First-principles data

Cu4AlGaS6 (space group Cm, No. 8), biaxial ε∥ = +1.2%, (001) plane
functional: HSE06
calculated band gap: 0.0 eV

BaSrMn2Sn2Sb2 (space group Amm2, No. 38)
functional: vdW-DF-cx
calculated band gap: 0.0 eV

Ca2Co3Ag (space group R-3m, No. 166)
functional: PBEsol
formation energy: 0.1 eV/atom

VCrC (space group P3m1)
functional: PBEsol
density of states within about 0.2 eV of the Fermi level: 0.545 states/eV per atom
mean Fermi velocity: 3.593 10⁵ m/s
shear modulus (Hill average): 156.8 GPa
Young's modulus (Hill average): 389.1 GPa
elastic constant C11: 514.9 GPa
elastic constant C12: 111.1 GPa

AlNbO4 (space group Pnc2, No. 30)
functional: Hartree-Fock
volume: 10 Å³/atom

Rb2ZnSnTe4 (space group I-42m, No. 121)
functional: PET-OMAD-S (machine-learned potential)
elastic constant C44: 9.32 GPa
Poisson's ratio (Hill average): 0.250
longitudinal speed of sound in a polycrystal: 2.476 km/s
transverse speed of sound in a polycrystal: 1.430 km/s
elastic Debye temperature: 146.1 K

WNb2Mo3 (space group Cmmm, No. 65)
functional: HSE06
density of states within about 0.2 eV of the Fermi level: 0.422 states/eV per atom

BaPtGa3 (space group I4mm)
functional: r²SCAN
density of states within about 0.2 eV of the Fermi level: 0.449 states/eV per atom
Drude plasma energy (mean over directions): 5.101 eV
Drude plasma energy (in the basal plane): 5.528 eV
Drude plasma energy (along c): 4.116 eV
resistivity times mean free path, ρλ (mean over directions): 13.70 10⁻¹⁶ Ω m²
resistivity times mean free path, ρλ (in the basal plane): 11.49 10⁻¹⁶ Ω m²